{"formula": "alpha-cristobalite SiO2 (101) surface carrying 4.9 × 10¹⁴ NH2/cm²", "case": "band of the N-C stretch of CH3 bonded to N (mixed with the N-C stretch of CH2 bonded to C and N; skeletal bend at Hf bonded to five N; the higher in wavenumber of 2 such; one mode per cell) at the reacting site after the step N-H* + Hf(NEtMe)4 → N-Hf(NEtMe)3* + HNEtMe, 1.6 nm² surface cell", "xc": "PBEsol", "remark": "not checked against measurements; one of several forms of this termination; the product may have lower forms; rough, from few k-points", "absolute IR intensity A per cell (E ∥ surface, both directions summed) [km/mol]": 40}